First-principles data

Mo3VGe5Si3 [Pm] was studied in DFT (PBEsol), where its DOS within ~0.4 eV of EF equals 0.266 states/eV per atom.
Mercury-site copper (next to 1 Se and 3 Te) in Hg3CdSeTe3 [Amm2] (1 out of 12) was studied in vdW-DF2 (remark: doubtful: it includes the strain energy of another functional's geometry), where its substitution energy equals 0.56 eV.
the TlKSe3(110) surface [Cmc21] (film thickness 12.0 Å) was studied in r2SCAN meta-GGA, where its IP equals 4.87 eV.
Within DFT-LDA, SrS2O [Aea2] (remark: doubtful: it includes the strain energy of another functional's geometry) is found to have a formation energy per atom of -1.27 eV/atom.
A neutral selenium-on-tellurium antisite (site 2 of 3) in Cd6S2SeTe3 [P3m1] (supercell size: 36 atoms) was studied in HSE06 hybrid DFT, where its calculated max. energy gap near EF equals 0.920 eV and its calculated electronic gap between occupied and empty levels equals 0.920 eV.
Within MACE-MPA-0 (machine-learned potential), GaAl2As3 [Cmc21] is found to have a Debye temperature ΘD from the average sound velocity of 333.1 K.
Within r2SCAN meta-GGA, the Bi2Mg4N(100) surface [I4/mmm] (film thickness 4.3 Å) (remark: doubtful) is found to have a DOS within ~0.2 eV of EF of 0.321 states/eV per atom.
Within DFT-LDA, aluminum-site zinc (site 2 of 3) in Al3GaInN5 [Cm] (1 out of 9) (remark: doubtful: it includes the strain energy of another functional's geometry) is found to have a substitution energy of 4.35 eV.